Computed values

Task: estimate the HSE06 result for Zn substituting for Hf near the a-HfO₂/a-InGaZn₄O₇ interface (d = 1.0 Å from interface 1 into a-HfO₂, local coordination 5 × O) (remark: one site in one model; a metastable level; this method missed its lab check).
Answer: trap energy E_T − E_V for the +2/+1 transition, with respect to the a-InGaZn₄O₇ valence band 1.47 eV, (+2/+1) charge transition level below the CBM of amorphous InGaZn₄O₇ 1.01 eV, trap energy E_T − E_V for the +2/+1 transition, with respect to the a-HfO₂ valence band 1.20 eV, (+2/+1) charge transition level below the CBM of amorphous HfO₂ 4.36 eV, trap energy E_T − E_V for the +1/0 transition, with respect to the a-InGaZn₄O₇ valence band 1.20 eV and (+1/0) charge transition level below the CBM of amorphous InGaZn₄O₇ 1.27 eV

Q: What does TASK give for substitutional tin (Sn_Zn) with additional hydrogen near the a-Al₂O₃/a-InGaZn₄O₇ heterointerface (z = 0.3 Å into amorphous InGaZn₄O₇, with z = 0 at interface 1) (remark: one site in one model; the glass itself may hold the carrier; its depth differs with its charge; the same calculation in HSE06 missed its lab check)?
A: The trap energy E_T − E_V for the +3/+1 transition, with respect to the a-InGaZn₄O₇ valence band is 1.37 eV.